Computed values

Q: What does MACE-MPA-0 (machine-learned potential) give for Cd2Ga2O5 [R3m]?
A: The C44 is 22.93 GPa, the isotropic Poisson ratio (VRH) is 0.415, the longitudinal wave speed cL in a polycrystal is 5.037 km/s, the S-wave velocity of the polycrystalline material is 1.916 km/s and the θD^el is 274.3 K.

Task: estimate the PET-OMAD-S+D3(BJ) (machine-learned potential) result for YAlWO6 [P312].
Answer: C44 83.46 GPa, isotropic Poisson ratio (VRH) 0.297, longitudinal wave speed cL in a polycrystal 6.515 km/s, S-wave velocity of the polycrystalline material 3.499 km/s and θD^el 515.2 K

Task: estimate the MACE-MPA-0 (machine-learned potential) result for CuMoV₂ [P4/mmm].
Answer: C44 95.31 GPa, isotropic Poisson ratio (VRH) 0.332, longitudinal wave speed cL in a polycrystal 5.838 km/s, S-wave velocity of the polycrystalline material 2.926 km/s and θD^el 410.9 K

Task: estimate the PET-OMat-S (machine-learned potential) result for Pt₃VZn₂ [P4/mmm].
Answer: C44 81.56 GPa, isotropic Poisson ratio (VRH) 0.324, longitudinal wave speed cL in a polycrystal 4.404 km/s, S-wave velocity of the polycrystalline material 2.249 km/s and θD^el 307.4 K